DFT results

With harmonic transition-state theory on optB88-vdW//rev-vdW-DF2, we obtain for the reaction CH3NHCH2CH2N(CH3)CH3* → CH3N(CH3)CH2CH2NCH3* + H* on Al-terminated NiAl(100) (remark: the same calculation in rev-vdW-DF2 missed its lab check on barriers) a log10 of the forward rate constant in s⁻¹ (200 °C) of 8.4, a log10 of the forward rate constant in s⁻¹ (300 °C) of 9.3, a log10 of the forward rate constant in s⁻¹ (400 °C) of 10.0, a log10 of the backward rate constant in s⁻¹ (300 °C, per site at unit coverages) of 0.8 and a log10 of the reaction probability per collision from the gas (300 °C) of 0.0.

With PBEsol on rescaled r2SCAN geometries, we obtain for a free-standing 2.3 nm diameter [110] nanowire of Au (Fm-3m) (69 atoms per repeat) (remark: not checked against measurements) an excess energy over the bulk crystal (0 K) of 0.208 eV/atom and an excess energy per nominal surface area (0 K) of 1.11 J/m².

Calculations on Hf in solid solution in Nb-Al compound NbAl3 (I4/mmm, #139) (rich limits from the elemental reference phases or the onset of spontaneous vacancy formation, neglecting secondary compound phases) with optB86b-vdW on r2SCAN geometries (remark: the same calculation in r2SCAN missed its lab check; this route is in doubt) yield an equilibrium activation energy of diffusion by Al vacancies, from its most stable site (Nb-rich) of 2.64 eV and an equilibrium activation energy of diffusion by Al vacancies, from its most stable site (Al-rich) of 5.44 eV.

Calculations on C on Si's site next to Te on Si's site in diamond cubic Si (Fd-3m) (charge +1, spin 1/2, about C3v symmetry) with PBEsol on HSE06 geometries (remark: sensitive to the k-mesh) yield a net spin on all the C atoms of 0.25 electrons, a net spin on all the Si atoms of 0.72 electrons and a net spin on all the Te atoms of 0.02 electrons.

Calculations on a Zn atom (bonded to 5 O at 1.89 to 2.34 Å) in a-In–Ga–Zn–O with cation ratio In:Ga:Zn = 1:4:1 (defect-free quenched configuration #5) with r2SCAN with semicore states (remark: such values missed their lab check; a learned potential made the glass) yield a quadrupole coupling C_Q of ⁶⁷Zn of -27.0 MHz.

Calculations on polar orthorhombic (Pca21) Hf0.25Zr0.75O2 with Ba on 3.12% of the cation sites and compensating vacancies on 1.56% of the O sites (all stresses relaxed to zero, one SQS model Zr24Hf7BaO63, homogeneous (not domain-wall) switching with polar and spacer layers swapped) with r²SCAN (remark: not checked against measurements) yield a switching barrier of 56.9 meV per formula unit, an energy of the reversed state relative to the start, with the dopants left in place of 24.6 meV per formula unit and a spontaneous polarization (half the charge switched along c) of 46.6 μC/cm².

With r²SCAN, we obtain for an O atom (bonded to 2 In and 2 Zn; 2.44 Å from the defect) at an O vacancy holding one H (charge +1; as H on metal; the missing O was bonded to 2 In and 2 Zn; nearest metals Zn at 1.9 Å, In at 2.0 Å, Zn at 2.3 Å, In at 2.4 Å and Zn at 3.3 Å) in a-InZnO (In:Zn = 1:2) (remark: not checked against measurements; a learned potential made the glass; without the cell's charged background, about 0.2 eV higher per unit of positive charge; with the core hole its sign may differ) an initial-state O 1s binding-energy shift (relative to its element's mean in the defect-free film) of 0.06 eV and an initial-state O 1s binding-energy shift (relative to the same atom without the defect) of 0.17 eV.

Calculations on the reaction RuF5* + Al* → RuF4* + AlF* on Ru(0001) precovered with 13.8 Al per nm² (1.02 nm² cell) with rev-vdW-DF2 (remark: the barrier may be too high, as the path starts above the reactants' lowest state; further bonds break past the saddle) yield a Ru-F distance in the transition state (breaking bond) of 2.18 Å, a F-Al distance in the transition state (forming bond) of 2.77 Å, a magnitude of the transition state's imaginary frequency (rigid slab) of 54 cm-1, a net Bader charge on the adsorbate in the transition state of -2.79 e and a zero-point correction to the forward barrier of -0.03 eV.